First-principles data

[G0W0@r²SCAN] Sn23O44 (C2/m): calculated Eg (G0W0, target gap for shifting the spectrum) = 1.77 eV, calculated Eg^QP (G₀W₀) = 1.77 eV